Simulation summary

CrCuInRu (No. 99) / GGA-PBEsol (remark: not the ground state) / lattice constant a: 3.205 Å / lattice constant c: 5.734 Å / density: 9.346 g/cm³ / mean distance to the nearest neighbour: 2.564 Å / shortest distance between two atoms: 2.485 Å